First-principles data

Formula; Theory; Result
vapor-phase addition reaction between Ta((CH3)3CN)(N(CH3)2)3 and SiH4 that yields Ta((CH3)3CNH)(N(CH3)2)3(SiH3); ωB97X-D3(BJ); "Hirshfeld atomic charge on tantalum in reactant 1 0.67 e; length of the hydrogen–silicon bond that reacts in the second reactant 1.48 Å; H–Si Mayer bond order in the second reactant (reacting bond) 0.96"
the gas-phase oxidative addition TaHCp2 + NH3 → TaH2(NH2)Cp2; ωB97X-D3(BJ); "Hirshfeld atomic charge on tantalum in reactant 1 0.24 e; length of the nitrogen–hydrogen bond that reacts in the second reactant 1.01 Å; N–H Mayer bond order in the second reactant (reacting bond) 1.00; N Hirshfeld charge (reactant 2) -0.33 e"